Computed values

* tetragonal CrAlF<sub>6</sub> in P4/mmm, spins parallel: r²SCAN max. atomic spin moment m<sub>s</sub> 2.350 μB
* orthorhombic Mg<sub>3</sub>ZnO<sub>4</sub> in Pmmm: HSE06@PBE calculated band gap 4.91 eV
* orthorhombic AgZn<sub>2</sub>GaS<sub>4</sub> in Ama2: PBEsol+D3(BJ) (remark: doubtful: it includes the strain energy of another functional's geometry) E<sub>f</sub> -0.66 eV atom⁻¹
* triclinic KPH in P1: SCAN atomic volume 25.1 Å³/atom
* CdZnGeSe4 in I-4, -1.5% biaxial strain in the (001) plane: TPSS (remark: doubtful) harmonic average of the effective mass of holes over crystal directions 0.317 m_e
* orthorhombic NbWRuNi<sub>5</sub> in Pmm2: GGA-PBEsol atomic volume 12.2 Å³/atom
* NiCo6Ge in P-6m2, +0.75% biaxial strain in the (0001) plane: r²SCAN atomic volume 11.1 Å³/atom
* tetragonal BeSc<sub>2</sub>SiN<sub>4</sub> in I-42m: r²SCAN bulk modulus K 167 GPa
* tetragonal Fe<sub>6</sub>SnSi in P4/mmm, spins ferromagnetic: r2SCAN-L atomic volume 12.2 Å³/atom
* BaSrScNbO6 in R3: GGA-PBEsol E<sub>f</sub> -3.25 eV atom⁻¹
* La2Zn3Si in Fmmm: optB88-vdW (remark: doubtful: it includes the strain energy of another functional's geometry) E<sub>f</sub> -0.49 eV atom⁻¹
* Ca2ZnO3 in P-3m1: rigid-ion Morse (force field) isotropic shear modulus μ (Hill approximation) 54.47 GPa, Hill Young's modulus E<sub>H</sub> 143.6 GPa, elastic stiffness c11 178.7 GPa, elastic stiffness c12 112.0 GPa, elastic stiffness c13 92.94 GPa, elastic stiffness c33 232.8 GPa